C substituting for Si at the (110) twin boundary in MnP-type NiSi, 1.47 solute atoms per nm² by DFT (PBEsol) (remark: not checked against measurements) → most-stable-site segregation energy, bulk NiSi same-site reference, negative when bound -0.40 eV